First-principles data

Mg4Mn4Si3Ge (I4mm) was studied in SevenNet-0 (machine-learned potential) (remark: not the ground state), where its volume equals 15.5 Å³/atom.
Within GGA-PBEsol, ScCd2 (P6/mmm) is found to have an energy of formation of -0.29 eV/atom.
GaAlZn₃CdAg₂S₈ (P1) was studied in B1WC, where its computed band gap equals 2.75 eV.
Mo₄Nb (R3̄m) was studied in HISS, where its density of states within about 0.2 eV of the Fermi level equals 0.368 states/eV per atom.
AlIn₃PN₃ (P3m1) was studied in r²SCAN, where its volume equals 16.6 Å³/atom.
BaTa2As2O11 (R-3m) was studied in MS0, where its energy of formation equals -2.38 eV/atom.
Within LDA, 1T-HfSe₂ (applied [11̄00]–[0001] shear of +1.5%) is found to have a lowest optical phonon at the zone centre (negative if imaginary) of 93.36 cm⁻¹.
Within HISS+SOC, Rh₂MgB₂ (I4/mmm) (at the lattice parameters of MgCo₂B₂) is found to have a density of states within about 0.2 eV of the Fermi level of 0.128 states/eV per atom.
Within r²SCAN, MoN (P6₃/mmc) ((112̄0) biaxial strain, ε = +2.4%) is found to have a lattice constant a of 2.887 Å, a lattice constant c of 11.66 Å, a density of 8.845 g/cm³, a mean distance to the nearest neighbour of 2.171 Å, a shortest distance from Mo to its first shell of neighbours of 2.147 Å and a longest distance from Mo to its first shell of neighbours of 2.258 Å. Experimentally, unstrained MoN (phase not stated) has a density of 9180 kg/m³, or 9.18 g/cm³.
KNaBr₂ (Fm3̄m) was studied in LDA, where its volume equals 25.3 Å³/atom.
Within r²SCAN, AlAsO4 (I-4) (+3% biaxial strain in the (001) plane, other dimensions held) is found to have an energy relative to the unstrained cell of 2.935 meV/atom and a mean in-plane stress, positive in tension of 1.273 GPa.
Within r2SCAN+rVV10, Pt₂ZrS₂Te₄ (P3m1) (pressurized to 1 GPa) is found to have a lowest optical phonon at the zone centre (negative if imaginary) of 28.51 cm⁻¹.
MgNb2Ni3 (P4/mmm) (+0.8% biaxial strain in the (001) plane) was studied in r²SCAN, where its density of states within about 0.2 eV of the Fermi level equals 0.720 states/eV per atom, its energy relative to the unstrained cell equals 1.367 meV/atom and its mean in-plane stress, positive in tension equals 1.773 GPa.
Within r²SCAN, TiO₂-II (under uniaxial strain of +1.2% in the [010] direction) is found to have a longest distance from Ti to its first shell of neighbours of 2.111 Å and a mean transverse strain of -0.353 %.
Ca₂SiO₄ (Fddd) was studied in r²SCAN (remark: doubtful), where its hole mass (harmonic mean over directions) equals 1.661 m_e.
Within HSE06, LaAgZn2 (Fm-3m) is found to have a density of states within about 0.2 eV of the Fermi level of 0.356 states/eV per atom and a mean Fermi velocity of 5.025 10⁵ m/s.